Compound  Space group  Case  Method  Calculated electronic band gap [eV]  measured
SrY2H8  P4/mmm  -  HSE06  0.36  -
Al2Ni4IrRuC  P4mm  1/1 SL  PBEsol  0.00  -
Lu2SrH8  P4/mmm  -  HSE06  0.25  -
TaNbN2  Pbcm  2 + 2 superlattice  rev-vdW-DF2  0.00  -
Sn2ZrHfS8  P2/m  1/1 SL  HSE06+D3(BJ)  0.88  -
Ag2Mg3Sr  P6/mmm  -  HSE06  0.00  -
LaAlSe2  Pm  -  HSE06  0.65  -
GaAlNb2  I-4m2  1/1 SL  GAM  0.00  -
BiSeCl  P6_3mc  -  HSE06+D3(BJ)  1.88  -
Ni3Cu3Ti4  Cmmm  1/1 SL  HSEsol  0.00  -
B2 MoW  Pm-3m  1 + 1 superlattice  HSE06  0.00  -
C15 Co2Nb  Fd-3m  -  HSE06  0.00  band gap = 0 eV (MgCu2 type, a metal, no gap)
Zn2Ni2SrBaSi2Ge2  P2  2/2 SL  HSE06  0.00  -
CuBaSb  P6_3/mmc  -  SOGGA  0.00  -
Gd2VAsO8  Pmma  2 + 2 superlattice  HSE06  4.98  -
In2LiAsS2  I-4m2  -  LDA (VWN)  0.51  -
SnPtBaGe2  I4mm  -  rMGGAC  0.00  -
RuNiNb2  Pmma  4/4 SL  LDA  0.00  -
Sn4GaAlY4  Pmmm  1/1 SL  MS0  0.00  -
ZrScCu2Si2  Pmn21  2 + 2 superlattice  r2SCAN  0.00  -
Mo2C  P-3m1  -  PBEsol+DMFT  0.00  MoC0.5 (alloy, β, hexagonal, P63/mmc): band gap = 0 eV (a metal, no gap)
SrCaNb2O6  P4/mmm  1 + 1 superlattice  HSE06  0.00  -
TaNbFe2Ni4  P4/mmm  1 + 1 superlattice  PBEsol+DMFT  0.00  -
Co2MoCrTi4  P4/mmm  1/1 SL  HSEsol  0.00  -